First-principles data

Formula & Space group & Case & Method & Remark & Result \\
\hline
pristine (001) facet of m-HfO$_{2}$ & - & F atom (in F4Mo; bonded to Mo, and to Hf of the surface) of reacted MoF6 (split into F4Mo (on Hf and O) and 2 × F (on Hf)), adsorbate coverage of 0.95 per nm² & PBEsol ΔSCF on r²SCAN+rVV10 geometries & not checked against measurements; the surface is metastable, as it has a lower form; other products may be lower & core-level F 1s binding-energy shift (relative to F bonded to Mo in gaseous MoF6) -1.74 eV \\
hydroxyl-terminated wurtzite ZnO(0001) with bridging OH at a surface density of 5.6 nm⁻² & - & F atom (bonded to Zn of the surface) of intact adsorbed ClF3, adsorbate coverage of 0.92 per nm² & HSE06 ΔSCF on r²SCAN+rVV10 geometries & not checked against measurements; the slab has an unscreened polarization field; partly dissociated, with a bond stretched by over 18%; at best metastable, as a reacted form is lower; a bond of the surface opens & core-level F 1s binding-energy shift (relative to F bonded to Cl in gaseous ClF3, 1.71 Å from its heavy neighbour) -5.44 eV \\
pristine ($\bar{1}$11) facet of m-ZrO$_{2}$ & - & F atom (bonded to Si, and to Zr of the surface; F-Si 1.67 Å, F-surface Zr 2.35 Å) of intact adsorbed SiF4, adsorbate coverage of 0.75 per nm² & HSE06 ΔSCF on r²SCAN+rVV10 geometries & not checked against measurements; at best metastable, as a reacted form is lower & core-level F 1s binding-energy shift (relative to F bonded to Si in gaseous SiF4) -2.76 eV \\
ordered Hf$_{0.5}$Zr$_{0.5}$O$_{2}$ & Pc & Al$_{\mathrm{Zr}}$–F$_{\mathrm{O}}$ pair, polar orthorhombic phase, Hf and Zr in alternate (001) planes, charge -2, on the O site with 2 Zr at 2.04 to 2.16 Å and 1 Hf at 2.13 Å, atom: F with 1 Al at 1.92 Å, 1 Hf at 2.40 Å and 1 Zr at 2.47 Å, part of the defect & HSE06 ΔSCF on r²SCAN geometries & such values missed their lab check, which had only other elements & core-level F 1s binding-energy shift (relative to F on O's site at charge +1) -1.42 eV \\